Calculated properties

Q: What does DFT (PBEsol) give for the (100) surface of LiGaSSe (Pmn21) (7.8 Å film)?
A: The computed energy band gap is 2.13 eV.

Experimentally, ZnS (phase not stated) has an ionisation energy of 7.5 eV.
Task: estimate the HSE06@PBE result for the (11-20) surface of wurtzite ZnS (P63mc) (7.6 Å film).
Answer: ionization energy 7.03 eV

Q: What does DFT (PBEsol) give for a (100)-oriented surface of MnLiAs (P4/nmm) (5.7 Å thick film) (remark: not the ground state)?
A: The surface energy σ is 0.83 J/m2.

Q: What does DFT (PBE) give for NbTaLi2O6 (R3)?
A: The harmonic mean of the directional hole effective masses is 1.937 m0.